First-principles data

[DFT-LDA] CdZnSeTe (P3m1), +2.25% biaxial strain in the (11-20) plane: mean atomic volume = 28.2 Å³ per atom
[vdW-DF2] MnNiCl₄ (P4/nbm, No. 125): largest local magnetic moment (spin contribution) = 4.567 Bohr magnetons